Calculated properties

Formula  System  Functional  Remark  Increase in infrared intensity per cell (equivalent single line of the same height) [km/mol]
Si(100)-(2×1):H with one H bonded to each Si of every dimer  gain peak (mostly the antisymmetric stretch of H bonded to two B) in the infrared difference spectrum (after less before, reacting groups only, field normal to the surface, 20 cm-1 line width) of the step Si-H* + B2H6 → Si-B2H5* + H2, simulation cell of 1.2 nm²  r²SCAN+rVV10  not checked against measurements; the product may have lower forms  43
Ge(100)-(2×1):H with one H bonded to each Ge of every dimer  gain peak (mostly the rock of CH3 bonded to N; the highest in wavenumber of 3 such) in the infrared difference spectrum (after less before, reacting groups only, field normal to the surface, 20 cm-1 line width) of the step Ge-H* + Hf(NMe2)4 → Ge-Hf(NMe2)3* + HNMe2, simulation cell of 1.3 nm²  r²SCAN+rVV10  not checked against measurements; the product may have lower forms  13
α-cristobalite SiO2(101) slab bearing 4.9 single silanols (≡Si-OH) per square nanometer of surface  gain peak (mostly the N-N stretch of NH2 bonded to N) in the infrared difference spectrum (after less before, reacting groups only, field normal to the surface, 20 cm-1 line width) of the step O-MoCl4* + N2H4 → O-MoCl3(NHNH2)* + HCl (earlier: MoCl5 binds at O-H and loses Cl as HCl), simulation cell of 1.6 nm²  r²SCAN+rVV10  not checked against measurements; the product may have lower forms  19